Computed values

## InGaZnO$_{4}$ (amorphous, low density, 5.24 g/cm³), Zn atom (bonded to 4 O and 1 H; to 4 O without the defect; 1.94 Å from the defect) at an O vacancy holding one H (charge -1; as H on metal; the missing O was bonded to 1 In, 2 Ga and 1 Zn; nearest metals Zn at 1.6 Å, In at 2.0 Å, Ga at 2.3 Å, In at 3.2 Å and Ga at 3.4 Å)
r²SCAN results
remark: such values missed their lab check; a learned potential made the glass; it may ionize in a larger cell; metals trap two of the electrons, and in HSE06 such forms are almost never as stable as charge +1
nuclear quadrupole coupling constant C_Q of ⁶⁷Zn: 39.3 MHz
EFG tensor asymmetry: 0.14